DFT results

MgNa2SnSe4 [I-4], on the lattice of MgAg2SnSe4 | DFT-r2SCAN | ⟨dNN⟩ 2.560 Å | mean Na-site bond distance (CN = 4) 2.722 Å
In3 Lu1 [Pm-3m, No. 221], on the lattice of NpIn3 | DFT-PBEsol | ⟨dNN⟩ 3.220 Å | mean Lu-site bond distance (CN = 12) 3.220 Å
As2 Ca1 Cu6 [P4/mmm, No. 123], +3.38% shear strain between [110] and [001] | DFT-r2SCAN | ⟨dNN⟩ 2.492 Å
anatase titanium dioxide, +2.25% shear strain between [001] and [110] | DFT-HSE06 | ⟨dNN⟩ 1.928 Å | shortest center-to-vertex distance in the Ti coordination polyhedron 1.928 Å | longest Ti bond length in the first coordination shell 1.980 Å
In5 Pd1 Y3 [P-62m, No. 189], +1.5% uniaxial strain along [1-100], other dimensions held | DFT-r2SCAN | ⟨dNN⟩ 2.929 Å | shortest center-to-vertex distance in the Y coordination polyhedron 3.003 Å | longest Y bond length in the first coordination shell 3.521 Å
Al1 La1 Pt1 [C2/m, No. 12], on the lattice of LaNiAl | DFT-r2SCAN | ⟨dNN⟩ 2.581 Å | mean Pt-site bond distance (CN = 7) 2.683 Å
ScGe2 (scandium digermanide) [Cmcm, No. 63], +3.38% shear strain between [100] and [001] | DFT-r2SCAN | ⟨dNN⟩ 2.648 Å | shortest center-to-vertex distance in the Sc coordination polyhedron 2.754 Å | longest Sc bond length in the first coordination shell 3.074 Å
HfNi6Ge6 [P6/mmm], +1.5% biaxial strain in the (0001) plane, other dimensions held | DFT-r2SCAN | ⟨dNN⟩ 2.455 Å | shortest center-to-vertex distance in the Ni coordination polyhedron 2.432 Å | longest Ni bond length in the first coordination shell 2.665 Å
Mo3 S2 Se6 V1 [Pm, No. 6], +2.4% biaxial strain in the (001) plane, other dimensions held | r2SCAN+D3(BJ) | ⟨dNN⟩ 2.484 Å | shortest center-to-vertex distance in the V coordination polyhedron 2.479 Å | longest V bond length in the first coordination shell 2.503 Å
Nb1 S8 Ta2 Ti1 [P2/m, No. 10], +5.4% shear strain between [100] and [001] | r2SCAN+D3(BJ) | ⟨dNN⟩ 2.446 Å | shortest center-to-vertex distance in the Nb coordination polyhedron 2.475 Å | longest Nb bond length in the first coordination shell 2.477 Å
Au2 Co2 O6 Te1 [C2/m, No. 12], +4.5% biaxial strain in the (010) plane, other dimensions held | DFT-r2SCAN | ⟨dNN⟩ 2.013 Å | shortest center-to-vertex distance in the Te coordination polyhedron 1.927 Å | longest Te bond length in the first coordination shell 2.005 Å
4H-silicon carbide, +1.2% shear strain between [1-100] and [0001] | DFT-HSE06 | ⟨dNN⟩ 1.877 Å | shortest center-to-vertex distance in the C coordination polyhedron 1.875 Å | longest C bond length in the first coordination shell 1.890 Å